Al2In2Sb3As in R3m, no. 160
functional: PET-OMAD-S (machine-learned potential)
volume: 30.1 Å³ per atom

KCs2SbI6 in Fm-3m, no. 225
functional: PET-OMat-S (machine-learned potential)
volume: 53.0 Å³ per atom